Simulation summary

* tetragonal SrMnZnAs (P4/nmm): HSE06 (remark: doubtful) lowest optical phonon at the zone centre (negative if imaginary) 32.97 cm⁻¹